Calculated properties

Mn at the coincidence-type interphase boundary between (111)-oriented Cu and (0001)-oriented, Ta-terminated trigonal Ta$_2$N, one solute atom per 0.72 nm², matched at 13:9 surface cells, rotated by 13.9°, Ta2N strained by -1.2% and -1.2%
functional: DFT-PBEsol
remark: the same calculation in r2SCAN missed its lab check; an idealized interface, with no sites tried inside the Ta2N; the conductor would break within itself first
change in ideal work of separation per segregant atom, Rice-Wang thermodynamic model, segregant on the Cu fracture surface (negative if embrittling): 0.15 eV

Si(100)-(2×1), with one Br on each dimer atom, recoil ejection of Br from the surface, kick along the outward normal to the Br atom, which has 1 Br-Si bond to the surface and is outermost, 1.18 nm² cell at 0 K
functional: r²SCAN molecular dynamics
remark: this method missed its lab check on differences between elements' cohesive energies; from the kinematics of one elastic head-on hit from behind, so not a sputtering threshold
minimum He projectile energy E$_{min}$ for the threshold recoil: 26.3 eV
minimum Ne projectile energy E$_{min}$ for the threshold recoil: 7.42 eV
minimum Ar projectile energy E$_{min}$ for the threshold recoil: 5.38 eV
minimum Kr projectile energy E$_{min}$ for the threshold recoil: 4.78 eV
minimum Xe projectile energy E$_{min}$ for the threshold recoil: 5.08 eV
electron beam energy at the knock-on threshold: 152 keV

reactant-side complex (WCl$_5$ + Si(NH$_2$)$_4$ → W(NH$_2$)Cl$_4$ + SiCl(NH$_2$)$_3$, gas phase), doublet; second reactant: a molecular model of an amino group; surface modeled: silicon nitride
functional: ωB97X-D3(BJ)
r_Si–Cl (bond formed during the reaction): 3.48 Å
MBO of the Si–Cl bond that forms in the reaction: 0.05

Cu(111) (A1)/ScAl(110) (CsCl prototype) heterojunction, listed from the bottom up, matched at 20:7 surface cells, strained by up to 0.9%, each crystal's close-packed rows turned from the last one's by 6°
functional: DFT-PBEsol
remark: the same calculation in r2SCAN missed its lab check; an idealized interface
work of adhesion between bottom Cu and top ScAl: 2.83 J/m2

HfN (hafnium mononitride) (No. 225), H bound to the Hf vacancy, H next to 1 N
functional: DFT-r2SCAN
closest H-N contact: 1.04 Å
separation between H and the nearest non-vacant N site of the ideal lattice: 1.10 Å
distance from H to the nearest Hf vacancy: 1.2 Å

product complex of the gas-phase protolysis Ru(EtCp)(dmpd) + CH3OH → Ru(CH3O)(dmpd) + EtCpH, singlet; EtCpH: 1-ethylcyclopentadiene, dmpd: 2,4-dimethylpentadienyl
functional: PBE0-D3(BJ)//ωB97X-D3(BJ)
remark: not checked against measurements
ΔH_298 with respect to the isolated reactants: 127.2 kJ mol⁻¹

ionizing collision of an electron with a free MoCl$_2$(OH) molecule producing MoCl(OH) + Cl⁺ + 2e
functional: B2GP-PLYP-D3(BJ)//ωB97X-D3(BJ)
remark: not checked against measurements
0 K thermochemical threshold energy: 17.07 eV

decomposition of adsorbed CHCC to adsorbed CH and adsorbed C2 on the Ru(0001) surface
functional: rev-vdW-DF2
remark: not checked against measurements
reaction energy at infinite separation of the adsorbed species: -0.22 eV

Na single atom on defective free-standing 1H-MoSe$_2$ monolayer with a four-atom vacancy (1 Mo + 3 neighbouring Se) cut from the upper side, at the transition state for passing through
functional: r²SCAN+rVV10
E$_{def}$ of the sheet: 1.22 eV

the aqueous cleavage of the Si-O bond of SiF2-O in the ring SiF2O(SiH2O) (a cluster model of strained SiO2) by F⁻, 3 further explicit waters, etchant at 1 mol/L, associative path
functional: ωB97M-V/SMD//B3LYP-D4
remark: this method missed its lab check; no saddle was found, so a constrained structure stands in for it; in ωB97M-V/SMD it lies below a neighboring minimum, so is no barrier from that side
free energy of the Si–F bond-forming transition state TS1 relative to the isolated reactants at 25 °C: 33.8 kJ mol⁻¹

isolated Na⁰–Te⁰ atom pair, lowest electronic state found, positive if the Te end is positive
functional: scalar-relativistic r²SCAN
μ(R = 0.7 Å): 0.85 D
μ(R = 0.8 Å): -0.44 D
μ(R = 0.9 Å): -0.83 D
μ(R = 1 Å): -1.45 D
μ(R = 1.1 Å): -1.96 D
μ(R = 1.2 Å): -2.39 D

a 2-atom Al cluster on hydroxylated α-Al2O3(0001), with 15.3 bridging OH per nm², lowest form found, unreacted with the surface
functional: HSE06+D3(BJ)//r²SCAN+rVV10
remark: the same calculation in r2SCAN+rVV10 missed its lab check
binding energy per atom relative to isolated adatoms (positive = bound): 0.21 eV
detachment energy of one atom to an isolated adatom: 0.41 eV
mean adsorption energy per atom relative to free atoms (positive = exothermic): 1.64 eV